Calculated properties

Task: estimate the HSE06 ΔSCF on r²SCAN+rVV10 geometries result for a Si atom (in C3H10NOSi; bonded to O, N and C, and to O of the surface) of the adsorbed product of the step O-SiMe2(NMe2)* + H2O → O-SiMe(NMe2)(OH)* + CH4 (earlier: SiMe2(NMe2)2 binds at O-H and loses NMe2 as HNMe2) on α-cristobalite SiO2(101) surface with 4.9 single silanol groups per nm² (at a coverage of 0.61/nm²) (remark: its lab check passed, but had no case like this; the product may have lower forms).
Answer: core-level Si 2p3/2 binding energy (from the vacuum level of the adsorbate-free surface, calibrated to one measured line) 107.52 eV and core-level Si 2p3/2 binding-energy shift (relative to the substrate's own line) -1.17 eV

Q: What does harmonic transition-state theory on RPBE//rev-vdW-DF2 give for splitting of C2H5* into co-products CH3* and CH2* on the (111) face of molybdenum?
A: The log10 of the forward rate constant in s⁻¹ (200 °C) is 2.6, the log10 of the forward rate constant in s⁻¹ (300 °C) is 4.5, the log10 of the forward rate constant in s⁻¹ (400 °C) is 5.8 and the log10 of the backward rate constant in s⁻¹ (300 °C, per site at unit coverages) is 2.8.

Q: What does optB88-vdW//r²SCAN+rVV10 give for HfCl4 adsorbed on a full inhibitor layer of pyridine (bound by pyridine → C5H4N* + ½ H2; 4.5 per nm²) on bare TiN(100) surface (1.78 nm² supercell) (remark: not checked against measurements)?
A: The molecular adsorption energy (negative if bound) is -0.52 eV.

Q: What does r²SCAN+rVV10 give for Br2 adsorbed on Ru(0001) precovered with 1 ML H in fcc hollows (intact molecule, surface coverage 0.99 nm^-2) (remark: at best metastable, as a reacted form is lower in r2SCAN+rVV10)?
A: The shortest bond from adsorbate Br to surface Ru is 3.34 Å and the largest change in Br-Br bond length on adsorption is 0.088 Å.

Q: What does RPBE//rev-vdW-DF2 give for the reaction NiCl* → Ni* + Cl* on Al/Ni-terminated NiAl(110) precovered with 6.4 CH per nm² (surface cell area 0.94 nm²) (remark: the layer rearranges into a lower form than its reference; the surface itself rearranges; the layer has a lower arrangement that the search missed; counts from the reactant's rearranged layer)?
A: The reverse activation barrier from the separately adsorbed products is 0.63 eV.

Task: estimate the r²SCAN+rVV10//rev-vdW-DF2 result for surface-bound CHCHCH on silicon-terminated tetragonal MoSi2(112) (remark: the same calculation in rev-vdW-DF2 missed its lab check).
Answer: formation energy (against CH4(g) and H2(g)) 3.51 eV

Q: What does RPBE + transition-state theory with r²SCAN vibrations give for the Al monovacancy on the mixed Al–Zr termination of L1_2-ordered Al3Zr(100) (most stable termination, unreconstructed) (remark: the same calculation in r2SCAN missed its lab check on pure metals' adatoms)?
A: The log10 of the defect's own diffusion coefficient in cm²/s at 300 °C is -22.3, the log10 of the surface mass-transport diffusivity δD in cm³/s at 100 °C (stoichiometric crystal) is -61.5, the log10 of the surface mass-transport diffusivity δD in cm³/s at 300 °C (stoichiometric crystal) is -43.2 and the log10 of the surface mass-transport diffusivity δD in cm³/s at 400 °C (stoichiometric crystal) is -38.1.

Task: estimate the r²SCAN+rVV10//rev-vdW-DF2 result for adsorbed Ti(C6H6)2 on Al-terminated Al3Ti(110) (remark: the same calculation in rev-vdW-DF2 missed its lab check on binding energies).
Answer: harmonic free energy of adsorption at 10 Pa (200 °C) 0.52 eV, harmonic free energy of adsorption at 10 Pa (300 °C) 0.77 eV and harmonic free energy of adsorption at 10 Pa (400 °C) 1.03 eV

Task: estimate the r2SCAN result for an O atom (neighbours Ga at 1.80 Å (which has 4 O), In at 2.09 Å (5 O), In at 2.23 Å (6 O); 2.73 Å from the defect) at an O vacancy holding two H (charge 0; as two H on metals; the missing O was bonded to 2 In and 1 Zn; nearest metals In at 2.0 Å, Zn at 2.1 Å, In at 2.1 Å, Zn at 3.6 Å and Zn at 3.6 Å) in a-InGaZnO4 (low density, 5.53 g/cc) (remark: not checked against measurements; a learned potential made the glass; with the core hole its sign may differ).
Answer: initial-state O 1s binding-energy shift (relative to its element's mean in the defect-free film) -0.19 eV and initial-state O 1s binding-energy shift (relative to the same atom without the defect) -0.42 eV

Q: What does r2SCAN give for an O atom (bonded to 3 In and 1 Zn at 2.00 to 2.26 Å) in amorphous In-Ga-Zn oxide (In:Ga:Zn = 4:2:3) (defect-free, quenched sample 4) (remark: such values missed their lab check; a learned potential made the glass)?
A: The quadrupole coupling C_Q of ¹⁷O is -3.40 MHz and the field-gradient asymmetry η is 0.46.

Task: estimate the optB88-vdW//rev-vdW-DF2 result for the reaction 2 Ni(CH2CHCH2)2(g) + 4 SiHCl3(g) → Ni2Si(s) + 3 SiCl4(g) + 4 CH3CHCH2(g) (remark: this method missed its lab check, putting depositions too far uphill).
Answer: electronic reaction energy -4.70 eV, reaction free energy with each gas at 1 bar (200 °C) -5.14 eV, reaction free energy with each gas at 1 bar (300 °C) -5.30 eV and reaction free energy with each gas at 1 bar (400 °C) -5.44 eV

Q: What does HISS give for Ni on Ga's site in wurtzite GaN (P63mc) (net spin 3 μB at charge 0 and 2 μB at charge -1) (remark: such values missed their lab check)?
A: The vertical emission energy if radiative (electron capture at charge 0) is 1.77 eV, the vertical photoionization energy (electron release from charge -1) is 2.99 eV, the vertical emission energy if radiative (hole capture at charge -1) is 1.06 eV and the vertical photoionization energy (hole release from charge 0) is 2.29 eV.

Task: estimate the r²SCAN+rVV10 result for a free-standing Hf0.5Zr0.5O2 slab (parent phase: non-polar orthorhombic Pbcn, orientation: (111), cation layers: 5) (indexing basis (a, b, c) = (4.9, 5.7, 5.2) Å, interleaved Hf and Zr planes, ε∥ = +1.5% (biaxial), both faces bare) (remark: not checked against measurements).
Answer: mean bond length in cation layer 1 (counted from the face with the higher vacuum level) 2.054 Å, mean bond length in cation layer 2 (counted from the face with the higher vacuum level) 2.096 Å, mean bond length in cation layer 3 (counted from the face with the higher vacuum level) 2.095 Å, mean bond length in cation layer 4 (counted from the face with the higher vacuum level) 2.096 Å and mean bond length in cation layer 5 (counted from the face with the higher vacuum level) 2.057 Å

Task: estimate the rev-vdW-DF2 result for the band of the symmetric B-H stretch of BH2 bonded to Si (one mode per cell) at the reacting site after the step BH3(g) → BH2* + H* (at two bonded surface atoms (bare Si and bare Si)) on Si(110) with adsorbed H covering the rest of the surface (cell area 1.3 nm²) (remark: the product may have lower forms).
Answer: mean length of the stretching bonds 1.202 Å

Q: What does rev-vdW-DF2 on r²SCAN+rVV10 geometries give for one Ir adatom on free-standing 1L 1H-MoS2 with one substitutional Re (Re_Mo) (remark: not checked against measurements)?
A: The barrier to pass through the sheet from where it lands is 3.37 eV.

Task: estimate the PBEsol result for perovskite SrTiO3 with 1 Mg for Ti and 2 La for Sr in 4 formula units (lowest arrangement found, stress-free, space group P1, pseudocubic axes a ≤ b ≤ c) (remark: not checked against measurements).
Answer: lattice constant a 3.901 Å, lattice constant b 3.907 Å, lattice constant c 3.910 Å, volume per formula unit 59.60 Å³, mean bond angle at the anions that join octahedra 161.1 degrees and largest deviation of a cell angle from 90° 0.1 degrees

Q: What does harmonic transition-state theory on RPBE//rev-vdW-DF2 give for the *SiH2OCH(CH2N(CH3)2)(CH3) → *dmap + *SiH2 step on nickel (111) (dmap: 1-dimethylamino-2-propoxide)?
A: The log10 of the forward rate constant in s⁻¹ (200 °C) is 1.6, the log10 of the forward rate constant in s⁻¹ (300 °C) is 3.6, the log10 of the forward rate constant in s⁻¹ (400 °C) is 5.0 and the log10 of the backward rate constant in s⁻¹ (300 °C, per site at unit coverages) is 7.0.

Q: What does HSE06 on r²SCAN geometries give for a Zn atom (neighbours O at 1.89, 1.90 and 1.97 Å; nearest metal In at 2.97 Å; 1.92 Å from the defect) at an O vacancy (charge +1; the missing O was bonded to 3 In and 1 Zn; nearest metals Zn at 1.9 Å, In at 2.0 Å, In at 2.4 Å, In at 2.7 Å and Zn at 3.5 Å) in amorphous In-Ga-Zn oxide (In:Ga:Zn = 2:1:1) (remark: not checked against measurements; a learned potential made the glass; the isotropic part lacks core polarization; this form is never the stable one in HSE06)?
A: The isotropic ⁶⁷Zn hyperfine coupling is 48.9 MHz, the principal ⁶⁷Zn hyperfine value (smallest in size) is 41.4 MHz, the principal ⁶⁷Zn hyperfine value (middle in size) is 43.0 MHz and the principal ⁶⁷Zn hyperfine value (largest in size) is 62.2 MHz.

Task: estimate the r²SCAN+rVV10 result for an isolated slab of 10 cation layers cut parallel to the (010) plane of β-Ga2O3 (space group C2/m) (planes indexed using lattice constants 12.2, 3.0, 5.8 Å, after adsorption of 10 H2O on each face of the 69 Å² cell) (remark: not checked against measurements; some molecules are loosely bound and turn easily; sensitive to the arrangement of H).
Answer: magnitude of the difference between its faces' vacuum levels 0.00 eV

Task: estimate the HSE06 on r²SCAN geometries result for a Ga atom (neighbours O at 1.84, 1.89, 1.94, 2.04 and 2.04 Å; nearest metal Zn at 2.83 Å; 4.02 Å from the defect) at an O vacancy holding one H (charge 0; as H on metal; the missing O was bonded to 2 Ga and 1 Zn; nearest metals Ga at 1.6 Å, Zn at 2.1 Å, Ga at 2.3 Å, Ga at 3.1 Å and Zn at 3.1 Å) in amorphous In-Ga-Zn oxide (In:Ga:Zn = 1:2:1) (remark: not checked against measurements; a learned potential made the glass; this method's Ga and In couplings were 30 to 70% too small in two measured radicals; the isotropic part lacks core polarization; this form is never the stable one in HSE06).
Answer: isotropic ⁶⁹Ga hyperfine coupling 24.7 MHz, principal ⁶⁹Ga hyperfine value (smallest in size) 22.6 MHz, principal ⁶⁹Ga hyperfine value (middle in size) 23.1 MHz and principal ⁶⁹Ga hyperfine value (largest in size) 28.4 MHz

Task: estimate the rev-vdW-DF2 result for the BO(a) → B(a) + O(a) dissociation step on the W(110) facet.
Answer: B-O distance in the transition state (breaking bond) 1.92 Å, magnitude of the transition state's imaginary frequency (rigid slab) 437 cm-1, net Bader charge on the adsorbate in the transition state -1.47 e and zero-point correction to the forward barrier -0.05 eV

Q: What does RPBE//r²SCAN+rVV10 give for the etch step *HfBr + HBr(g) → *HfBr-Br + H (on 1 O) (HBr splitting its H-Br bond; once the site has reacted with 1 HBr) on bare monoclinic HfO2(001) (1.06 nm² cell) (remark: not checked against measurements; the surface is metastable, as it has a lower form)?
A: The adsorption energy before reaction (negative if bound) is 0.07 eV and the reaction energy (from the separated reactants to the product) is -0.01 eV.

Task: estimate the B2GP-PLYP-D3(BJ)//ωB97X-D3(BJ) result for the gas-phase dissociative electron attachment e⁻ + CH3C≡CH → C2H⁻ + CH3 (parent molecule: propyne) (remark: not checked against measurements).
Answer: thermochemical threshold energy at 0 K 2.45 eV

Q: What does LAK give for La on Zr's site in a stack of amorphous ZrO2 between TiN(001) electrodes with 5.2 more O per nm² (8.9 Å from the electrode's outer plane at interface 1, in the amorphous ZrO2, at a site bonded to 6 O, 8.6×10¹³ per cm²) (remark: one site in one model; includes a wider rearrangement of the stack; not checked against measurements)?
A: The formation energy at the electrode's Fermi level (against double hcp La and hcp Zr) is 0.66 eV.

Task: estimate the B3LYP-D4/C-PCM result for the aqueous cleavage of the Si-O bond of Si(OH)2-O in the ring Si(OH)2O(SiH2O)3 (a cluster model of SiO2) by HF (3 extra explicit H2O, [etchant] = 1 M, associative pathway) (remark: this method missed its lab check).
Answer: Gibbs energy rise at 25 °C (between the two points that set ωB97M-V's barrier) 60.4 kJ/mol

Q: What does LDA give for monolayer NbOBr2 in the NbOI2 structure (at +4% strain along the halogen-bridged axis with the other axis held, relaxed from a polar start) (remark: not checked against measurements; it has no polar well)?
A: The valence band maximum relative to the vacuum above is -5.740 eV and the conduction band minimum relative to the vacuum above is -5.243 eV.

Task: estimate the PBEsol ΔSCF on r²SCAN geometries result for an N atom (bonded to 4 Ti at 1.98 to 2.07 Å; 2.2 Å from the defect's centre; in the electrode's outer plane) at a Ti vacancy (in the electrode's outer plane) in a stack of a-HfO2 between two TiN(001) contacts (5.2 extra O/nm²) (remark: atoms' shifts narrowly missed their lab check; one small model of the interface; the stack has a lower, rebuilt form; atoms move off their sites).
Answer: core-level N 1s binding-energy shift (relative to the same atom without the defect) -0.52 eV, initial-state part of the N 1s shift (relative to the same atom without the defect) -0.62 eV and final-state (screening) part of the N 1s shift (relative to the same atom without the defect) 0.10 eV

Q: What does RPBE//r²SCAN+rVV10 give for the reaction Br(g) → Br(surface) on initially bare Si0.5Ge0.5(100), with buckled dimers (p(2×2)), after adsorbing 1.6 Br per nm² (1.23 nm² surface cell) (remark: r2SCAN+rVV10 missed its lab check on metals; one random arrangement of the alloy)?
A: The mean reaction energy (from zero up to this coverage) is -2.84 eV.

Q: What does r2SCAN give for an O atom (bonded to 1 Ga and 2 Zn; 3.24 Å from the defect) at an O vacancy (charge 0; the missing O was bonded to 1 In, 1 Ga and 1 Zn; nearest metals Zn at 1.5 Å, Ga at 1.6 Å, In at 2.5 Å, Ga at 3.1 Å and Ga at 3.1 Å) in amorphous In-Ga-Zn oxide (In:Ga:Zn = 1:3:2) (remark: not checked against measurements; a learned potential made the glass; with the core hole its sign may differ)?
A: The initial-state O 1s binding-energy shift (relative to its element's mean in the defect-free film) is -0.17 eV and the initial-state O 1s binding-energy shift (relative to the same atom without the defect) is 0.02 eV.

Q: What does r²SCAN+rVV10 give for a free-standing (001) slab of tetragonal (P42/nmc) ZrO2 with 6 cation layers (bare surfaces, 2 × 1 lateral supercell, indices for lattice parameters 3.6, 3.6 and 5.2 Å) (remark: this method missed its lab check)?
A: The change from the bulk in the spacing between cation layers 1 and 2 (counted from the surface, mean of both faces) is 1.7 %, the change from the bulk in the spacing between cation layers 2 and 3 (counted from the surface, mean of both faces) is 1.0 % and the change from the bulk in the spacing between cation layers 3 and 4 (counted from the surface, mean of both faces) is 0.7 %.

Q: What does ωB97M(2) with measured sublimation enthalpies and rev-vdW-DF2's formation energy of the solid give for the reaction 2 Ru(dmbd)(CO)3(g) + 3 SiHCl3(g) → Ru2Si3(s) + 6 C2H2(g) + 6 CO(g) + H2(g) + 9 HCl(g) (dmbd: 2,3-dimethylbutadiene) (remark: the same calculation in ωB97M-V missed its lab check)?
A: The reaction enthalpy at 298 K is 21.92 eV.

Q: What does HSE06 give for a substitutional nitrogen impurity (N_O) in an amorphous oxide of In and Ga in the atomic ratio 1:5 (on a host O site, original nearest neighbours Ga (1.87 Å), Ga (1.89 Å) and In (2.13 Å)) (remark: a learned potential made the glass; not checked against measurements, and a related check on crystals missed; a single hole may be bound too weakly; one site in one model)?
A: The transition level below conduction band (+1/0) is 0.99 eV, the transition level below conduction band (0/-1) is 1.25 eV, the transition level above valence band (+1/0) is 2.05 eV and the transition level above valence band (0/-1) is 1.79 eV.